DFT results

Within HSE06, MnSi (#198) (on the lattice of RhSi) is found to have a magnetization M of 1.39 Bohr magnetons per atom. As measured, unstrained MnSi (P213) has a saturation moment per atom of 0.2 μB (magnetization measurement).
Within LDA, HfFeCo3Ni3 (P4mm) is found to have a magnetization M of 0.94 Bohr magnetons per atom.
SrAuMnAs₂ (#119) (+3.6% shear strain between [001] and [100]) was studied in PBEsol, where its magnetization M equals 0.80 Bohr magnetons per atom.
Zn₂Mn₂SeTe₃ (#156) (on the lattice of Cd2Mn2SeTe3) was studied in WC, where its magnetization M equals 1.23 Bohr magnetons per atom.
Ir2CoAl3 (C2/m) was studied in r2SCAN, where its magnetization M equals 0.10 Bohr magnetons per atom.
Co₂CrO₅ (#63) was studied in PBE+U, where its magnetization M equals 0.25 Bohr magnetons per atom.
Within r2SCAN, Sr₂CoSn₂O₇ (#113) is found to have a magnetization M of 0.00 Bohr magnetons per atom.
ZnFeNiO₄ (#74) (-0.5% biaxial strain in the (100) plane) was studied in PBE, where its magnetization M equals 0.00 Bohr magnetons per atom.